First-principles data

formula, space group, method, formation energy [eV per atom]
K2Pt3O4, R-3m, r²SCAN, -0.80